pristine tungsten (110) substrate, C atom (in C8H22MoN4; bonded to 2 H and N, and to 3 W of the surface; one of 2 alike) of reacted Mo(NMe2)4 (split into C8H22MoN4 (on W) and 2 × H (on W)), surface coverage 0.88 nm⁻² by r2SCAN ΔSCF on r2SCAN+rVV10 geometries (remark: not checked against measurements; other products may be lower) → core-level C 1s binding-energy shift (relative to C bonded to 3 H and N in gaseous Mo(NMe2)4, after adding the adsorbate-free surface's work function) -0.58 eV, initial-state part of the C 1s shift (relative to C bonded to 3 H and N in gaseous Mo(NMe2)4, after adding the adsorbate-free surface's work function) 2.59 eV, final-state (screening) part of the C 1s shift (relative to C bonded to 3 H and N in gaseous Mo(NMe2)4, after adding the adsorbate-free surface's work function) -3.17 eV
gas-phase dissociative electron attachment e⁻ + InMe3(C2H4) → InMe2(C2H4) + CH3⁻ by B2GP-PLYP-D3(BJ)//ωB97X-D3(BJ) (remark: not checked against measurements) → thermochemical threshold energy at 0 K 2.70 eV
Pca21-phase ZrO₂ with aluminum on 6.25% of its cation sites, 1.56% of its O sites vacant to compensate and a further 1.56% vacant without compensation, zero stress, single Zr₃₀Al₂O₆₂ SQS, single domain, axis 1 ∥ long axis, axis 3 ∥ P (fluorite reference) by DFT-PBEsol (remark: not checked against measurements) → piezoelectric constant e33 -1.44 C/m², piezoelectric constant e31 -1.37 C/m², piezoelectric constant e32 -1.62 C/m², piezoelectric constant e15 -0.37 C/m², piezoelectric constant e24 0.91 C/m²
rutile TiO2 with 3 Si for Ti in 8 formula units, one quasi-random cell, stress-free, space group P-1, the ideal rutile cell's axes a ≤ b by PBEsol on r2SCAN+rVV10 geometries (remark: this method missed its lab check; functionals give different space groups) → optical permittivity along a 5.66, optical permittivity along b 5.62, optical permittivity along c 6.64